First-principles data

According to HSE06, Ru on the Co site in CoPtNi2Al2 (P4mm) (1 in 4) has a density of states within about 0.4 eV of the Fermi level of 0.332 states/eV per atom, a spin polarisation near the Fermi level of -0.08 %, a net spin moment of the cell of 6.661 μB and a largest spin moment on one atom of 2.142 μB. According to LDA, Ta3B4 (Immm) has a density of states within about 0.4 eV of the Fermi level of 0.273 states/eV per atom. According to HISS, a nanosheet of TeAsCl (P3m1) (2 layers) has an electron effective mass of 0.20 m_e. At the r2SCAN+D3(BJ)-ATM level, the Al3BN2P2(11-20) surface (P3m1) (4.9 Å film) shows a surface energy of 1.10 J/m2. At the r2SCAN+D3(BJ) level, a nanosheet of Al2B4N5P (R3) (2 layers) shows a cleavage energy of 0.53 J/m2. At the r2SCAN level, Ga5Al3As8 (P-4m2) shows a lattice constant a of 8.023 Å and a lattice constant c of 5.669 Å. At the mTASK level, Cd on the Bi site in Bi2Se3O10 (C2/c) (1 in 4) shows a net spin moment of the cell of 1 μB and a largest spin moment on one atom of 0.266 μB. At the HSE06 level, the Zr2Ti3Si4(010) surface (P21/c) (10.2 Å film) shows a calculated band gap of 0.00 eV. At the HSE12s level, the MnFe2Ni(11-20) surface (P3m1) (6.1 Å film) shows a magnetic moment of 2.94 μB/atom. At the r2SCAN+D3(BJ)-ATM level, Hf3TiMo4N4 (I4mm) shows a formation energy of -1.27 eV/atom. At the r2SCAN level, the W2Co3Pt4(100) surface (C2/m) (12.1 Å film) shows a density of states within about 0.2 eV of the Fermi level of 0.629 states/eV per atom, a spin polarisation near the Fermi level of -45.11 % and a largest spin moment on one atom of 2.078 μB. At the GW (G0W0@r2SCAN) level, a neutral missing Ge atom (site 1 of 2) in GeNO2 (Pm) (32-atom cell) (remark: doubtful) shows a calculated widest gap near the Fermi level of 3.202 eV. At the r2SCAN level, a neutral Bi-on-As antisite defect in Pd5BiAs (P4/mmm) (28-atom cell) shows a density of states within about 0.4 eV of the Fermi level of 0.502 states/eV per atom. According to r2SCAN, the Cu5In(10-10) surface (P-62m) (15.9 Å film) has a density of states within about 0.2 eV of the Fermi level of 0.321 states/eV per atom. At the HSE06 level, Rh on the Ge site in Cu2ZnGeTe4 (I-42m) (1 in 5) (remark: doubtful) shows a calculated widest gap near the Fermi level of 0.694 eV and a calculated gap between filled and empty levels of 0.000 eV. At the PBEsol level, the Ta2NbSiC4(11-20) surface (P3m1) (6.6 Å film) shows a work function of 4.09 eV. At the PBEsol level, the Pd3AuCu(001) surface (C2/c) (6.7 Å film) shows a work function of 5.33 eV. At the r2SCAN level, Pt on the Ni site in YRh2NiSi2 (Imma) (1 in 6) shows a lattice constant a of 7.142 Å, a lattice constant b of 9.167 Å, a lattice constant c of 5.561 Å, a mean distance from the doped site to its 4 nearest neighbours of 2.431 Å and a change in volume per atom of 1.274 %. At the r2SCAN+D3(BJ) level, the (110) surface of SnGeO4 (I41md) (9.2 Å film) shows an ionization potential of 8.41 eV. At the PBEsol+DMFT level, FeCo2Al8 (Immm) (remark: not the ground state) shows a largest lasting moment of a d shell in the paramagnet of 0.641 μB and a largest instantaneous moment of a d shell of 1.738 μB. According to r2SCAN, In on the Zn site in CdZnTe2 (R3m) (1 in 7) has a calculated widest gap near the Fermi level of 0.848 eV and a calculated gap between filled and empty levels of 0.000 eV. At the SCAN0 level, Cl on the Br site (site 2 of 4) in AlBr4 (P-1) (2.5% Cl) shows a calculated widest gap near the Fermi level of 4.431 eV and a calculated gap between filled and empty levels of 4.431 eV. According to r2SCAN, a neutral interstitial H atom in Zr2TiVS8 (P-3m1) (36-atom cell) (remark: doubtful: the moment doesn't fit the electron count, so bands are partly filled on this k-mesh) has a net spin moment of the cell of 3.197 μB and a largest spin moment on one atom of 1.422 μB. According to MS-B86bl, the InSn2Se4(110) surface (I-42d) (3.5 Å film) (remark: doubtful) has a work function of 4.89 eV. According to v2-sregTM, the TiNi5Cu2(100) surface (I4/mmm) (3.6 Å film) has a density of states within about 0.2 eV of the Fermi level of 1.065 states/eV per atom. According to HSE06, a thin (100)-oriented layer of LaPtAuAl2 (about 9 Å thick (on the ordered crystal's own axes)) has a calculated band gap of 0.00 eV. According to HSE06, P on the Te site in a sheet of InGeTe3 (16.7% P) has a calculated widest gap near the Fermi level of 1.106 eV and a calculated gap between filled and empty levels of 0.000 eV. At the r2SCAN+D3(BJ) level, SrYAuSe3 (Cmcm) shows a formation energy of -1.71 eV/atom. According to HSE06, the NaCl-type indium(II) selenide(001) surface (8.7 Å film) has a calculated band gap of 0.00 eV. Experiment gives bulk InSe (phase not stated) a band gap of 1.32 eV (0 K). At the LDA level, Bi on the Sb site (site 2 of 3) in In2Al2PSb3 (P1) (1 in 12) (remark: doubtful: it includes the strain energy of another functional's geometry) shows a substitution energy of 0.47 eV. At the HSE06 level, Mo5CuAl2 (P-4m2) shows a density of states within about 0.4 eV of the Fermi level of 0.430 states/eV per atom. According to GAM, Li2Cd2Ti (P4/m) has a density of states within about 0.4 eV of the Fermi level of 0.790 states/eV per atom, a spin polarisation near the Fermi level of 38.16 % and a largest spin moment on one atom of 1.622 μB.